Calculated properties

At the HSE06 hybrid DFT level, a (10$\bar{1}$0)-cut slab of Fe$_{2}$Ge (thickness: approx. 11 Å) shows a magnetic moment of 1.86 μB per atom.

At the DFT (PBEsol) level, a neutral N-site vacancy in Sc$_{8}$CN$_{3}$S$_{3}$ in R$\bar{3}$m (pure-element reservoirs, 30-atom supercell) shows a formation energy of 4.42 eV.

At the DFT (PBEsol) level, SnSi$_{3}$CGe$_{3}$(11$\bar{2}$0) surface in R3m (9.6-Å-thick slab) shows a surface energy of 1.19 J/m².

According to MACE-MPA-0 (machine-learned potential), Ir$_{2}$Si in Pnma has a volume of 13.6 Å³ per atom.

At the r2SCAN meta-GGA level, the (110) surface of ScVFe2 in P4/mmm (8.2 Å film) shows a mean distance to the nearest neighbour of 2.406 Å, a distance between the film's outermost nuclei of 6.961 Å and a shortest distance between two atoms of 2.281 Å.

According to HSE03+SOC, TaPtZn$_{2}$(110) surface in P4mm (8.0-Å-thick slab) has a calculated band gap of 0.00 eV.

At the DFT (PBEsol) level, La$_{2}$PdAgGe$_{2}$ in P$\bar{6}$m2 shows a density of states within about 0.4 eV of the Fermi level of 0.712 states/eV per atom.

According to r²SCAN+D3(BJ)-ATM, Sb substituting for Ti in MgTiF$_{6}$ in R$\bar{3}$ (substitution level 1/4) has a calculated widest gap near the Fermi level of 3.925 eV and a calculated gap between filled and empty levels of 0.690 eV.

At the HISS level, Zr$_{3}$NbC$_{2}$N$_{2}$(11$\bar{2}$0) surface in P$\bar{6}$m2 (4.8-Å-thick slab) shows a work function of 3.47 eV.

At the PET-MAD-S 1.6 (machine-learned potential) level, ordered Sr$_{0.5}$Ca$_{0.5}$TiF$_{6}$ in R$\bar{3}$m shows a highest zone-centre vibration of the computed cell of 639.9 cm⁻¹.

According to DFT (PBEsol), U$_{2}$PN$_{2}$(11$\bar{2}$0) surface in P$\bar{3}$m1 (7.5-Å-thick slab) (remark: doubtful) has a largest spin moment on one atom of 0.976 μB.

At the DFT (PBEsol) level, a neutral Ge-site vacancy in CaPdPtGe$_{2}$ in I$\bar{4}$m2 (pure-element reservoirs, 25-atom supercell) shows a formation energy of 1.58 eV.

According to HISS, PdGe$_{3}$P$_{2}$ in P1 has a calculated band gap of 0.00 eV.

At the r²SCAN+SOC level, the (001) surface of Nb4O5 in P42/nmc (4.8 Å film) shows a density of states within about 0.2 eV of the Fermi level of 0.518 states/eV per atom.

According to r2SCAN meta-GGA, a neutral Zr-site vacancy in ZrMn$_{2}$B$_{2}$ in I4/mmm (pure-element reservoirs, 25-atom supercell) has a formation energy of 5.91 eV.

At the r2SCAN meta-GGA level, Ca$_{3}$RhIn$_{3}$Ge$_{2}$(10$\bar{1}$0) surface in P$\bar{6}$2m (19.0-Å-thick slab) shows a work function of 3.19 eV.

According to GW (G0W0 from r²SCAN), rhombohedral As$_{2}$Te$_{3}$ (remark: doubtful) has a calculated widest gap near the Fermi level of 0.414 eV and a calculated gap between filled and empty levels of 0.414 eV. When As2Te3 (monoclinic, C2/m) is measured, the band gap is 1.0 eV (0 K).

At the DFT-LDA level, Bi substituting for Ta in L12 TaIr3 in Pm-3m (1 in 8) (remark: doubtful: it includes the strain energy of another functional's geometry) shows a substitution energy of 4.44 eV.

According to AM05, Au substituting for Hg in Mg$_{3}$Cd$_{2}$HgS$_{6}$ in P3m1 (substitution level 1/4) (remark: doubtful: the moment doesn't fit the electron count, so bands are partly filled on this k-mesh) has a net spin moment of the cell of 0.555 μB and a largest spin moment on one atom of 0.138 μB.

According to r2SCAN meta-GGA, neutral interstitial H in KBaCoH$_{6}$ in F$\bar{4}$3m (36-atom simulation cell) has a largest shift of a host atom of 0.436 Å.

At the HISS level, Ti substituting for Ge in Zr$_{3}$GeO$_{8}$ in I$\bar{4}$2m (substitution level 1/4) shows a calculated widest gap near the Fermi level of 6.316 eV and a calculated gap between filled and empty levels of 6.316 eV.

At the HSE06 hybrid DFT level, the (10-11) surface of TiIr3 in P63/mmc (9.6 Å film) shows a work function of 4.61 eV.

At the HSE06 hybrid DFT level, TiV$_{2}$Ir in Ama2 shows a calculated band gap of 0.00 eV.

At the BEEF-vdW level, a neutral Sn-on-Ti antisite in TiNbZnSn in Pmmm (32-atom cell, from the pure elements) (remark: doubtful: it includes the strain energy of another functional's geometry) shows a formation energy of 1.77 eV.